DFT results

rhombohedral AlLaO3 (R-3c, No. 167), Sr incorporated on the La sublattice complexed with a H interstitial, ground-state structure at each charge state q | DD-r2SCAN (remark: rough, as the host's stress is far from linear; the pair may not be bound; depends on the cell's size; not checked against measurements) | pressure coefficient of ε(0/-2) − E_V: 12 meV/GPa | pressure coefficient of E_C − ε(0/-2): -20 meV/GPa